Computed values

Bi4SnTe7 (space group P-3m1) by GW (G₀W₀@r²SCAN) → calculated direct band gap 0.85 eV, Z(VBM) 0.76, Z_CBM 0.78
cubic CsSnBr3 by HSE → calculated direct band gap 0.68 eV, calculated E_g (with SOC) 0.30 eV, calculated smallest direct gap including spin–orbit coupling (SOC) 0.30 eV
BaIr4S8 (space group C2/m) by HSE → calculated direct band gap 1.78 eV, calculated E_g (with SOC) 1.61 eV, calculated smallest direct gap including spin–orbit coupling (SOC) 1.69 eV
wurtzite CdSe by GW (G₀W₀@r²SCAN) → calculated direct band gap 1.82 eV, Z(VBM) 0.77, Z_CBM 0.80, calculated E_g (with SOC) 1.70 eV, calculated smallest direct gap including spin–orbit coupling (SOC) 1.70 eV; vs lab value: band gap 1.74 eV (α, 298 K), band gap 1.73 eV (bulk)
β-K3AlF6 (space group I4/m) by HSE → calculated direct band gap 8.92 eV, calculated E_g (with SOC) 8.91 eV
Fr2TlNbO4 (space group I-4) by r²SCAN → calculated direct band gap 3.02 eV, calculated E_g (with SOC) 2.75 eV, calculated smallest direct gap including spin–orbit coupling (SOC) 2.92 eV
C3H4N2OS (space group P21/c) by r²SCAN+rVV10 → calculated direct band gap 4.03 eV
Li7Ti5O12 (space group P1) by HSE → calculated direct band gap 1.64 eV
Na2LiIrCl6 (space group R3) by HSE → calculated direct band gap 3.87 eV, calculated E_g (with SOC) 3.69 eV, calculated smallest direct gap including spin–orbit coupling (SOC) 3.69 eV
C8H5KO4 (space group Pca21) by HSE → calculated direct band gap 4.70 eV, calculated E_g (with SOC) 4.68 eV
C16H9N3O2 (space group Cc) by HSE → calculated direct band gap 2.99 eV, calculated E_g (with SOC) 2.99 eV
Cs2TlGeCl5 (space group Cmc21) by r²SCAN+rVV10 → calculated direct band gap 2.69 eV, calculated E_g (with SOC) 2.67 eV